When Fe2CoNi (Cmcm) is calculated with PET-OMat-S (machine-learned potential), the volume is 11.4 Å³/atom.
We ran PBEsol on orthorhombic BNiSi2Ti5 (Amm2) and found that its computed band gap is 0.00 eV.
We ran PBE+D3(BJ) on Bi2Sb2Se3TeS2 (Pm) and found that its mean distance from Te to its 3 nearest neighbours is 3.010 Å and its mean distance from S to its 3 nearest neighbours is 2.706 Å.
When N_O (site 4 of 4) in monoclinic CuMgO2 (P21/m) (doped with 12.5% nitrogen) is calculated with r2SCAN+D4 (remark: doubtful: a missing or small moment may come from starting with too little spin, or none), the net spin moment of the cell is 0.953 μB and the largest spin moment on one atom is 0.564 μB.
We ran PBE on a sheet of NbWTe3Se (remark: doubtful: it includes the strain energy of another functional's geometry) and found that its energy of mixing from NbWSe4 and NbWTe4 as such sheets is 15.91 meV/atom.
We ran PBEsol on rhombohedral BST 50/50 (R3m) and found that its density is 5.604 g/cm³, its mean distance to the nearest neighbour is 2.062 Å, its lattice constant a is 5.585 Å, its lattice constant c is 13.71 Å, its mean distance from Ba to its 12 nearest neighbours is 2.795 Å and its mean distance from Sr to its 12 nearest neighbours is 2.796 Å.
When Pt_Pd (q = 0) (next to 9 Pd and 3 Pt) in rhombohedral Pd4Pt (R-3m) (supercell size: 35 atoms, chemical potential limit: Pd-rich) is calculated with PET-MAD-S 1.6 (machine-learned potential), the formation energy is 0.06 eV.
When Zn substituting for Al in CaAl2Ge2 (P-3m1) (1 in 12) is calculated with PBE, the density of states within about 0.4 eV of the Fermi level is 0.142 states/eV per atom.
We ran PBEsol on the (100) surface of BaAl4 (I4/mmm) (11.3 Å film) and found that its mean distance to the nearest neighbour is 2.827 Å, its distance between the film's outermost nuclei is 9.230 Å and its shortest distance between two atoms is 2.638 Å.
When Te substituting for S (site 2 of 2) in MoSeS (C2/m) (1 in 8) is calculated with PBE+D3(BJ), the substitution energy is 1.28 eV.
When a (110) slab of tetragonal tin(II) tungstate (I41md) (t_film = 9.5 Å) is calculated with r2SCAN+D3(BJ) (remark: doubtful: it includes the strain energy of another functional's geometry), the surface energy is -0.18 J/m2.
We ran PBEsol on a nanosheet of HfSe4Sn and found that its density of states within about 0.4 eV of the Fermi level is 0.216 states/eV per atom.
When a sheet of ZrSSe (Cm) (1 layer) is calculated with r2SCANh (remark: doubtful), the ionization potential is 6.68 eV.
We ran rev-vdW-DF2 on a nanosheet of monoclinic S4SnTi (C2/m) (layer number N = 1) and found that its computed band gap is 0.00 eV.
When a (010) slab of orthorhombic ordered TaAs0.5P0.5 (Imm2) (t_film = 6.8 Å) is calculated with PBE, the surface energy is 2.42 J/m2.
When Mg_In in hexagonal AlGaIn2O6 (P-6m2) (doped with 25% magnesium) is calculated with HSE06, the computed widest gap near the Fermi level is 2.854 eV, the computed gap between filled and empty levels is 0.000 eV, the net spin moment of the cell is 1 μB and the largest spin moment on one atom is 0.374 μB.